At the r2SCAN meta-GGA level, Mo substituting for Si at the coherent interface of C54 TiSi2(001) with O-terminated α-quartz SiO2(0001) (one solute atom per 0.59 nm², matched at 1:1 surface cells, rotated by 0.1°, SiO2 strained by -2.9% and -3.4%, with a the shortest axis and c the longest) (remark: not checked against measurements; an idealized interface, with no sites tried inside the SiO2; may not be fully relaxed; the host has moments that may be an artifact; the conductor would break within itself first; the fracture surfaces are metastable; the bare oxygen-rich face may have a lower form) shows a free-surface segregation energy from a substitutional site in bulk TiSi2 (negative if bound) (solute on the TiSi2 fracture surface) of -1.50 eV.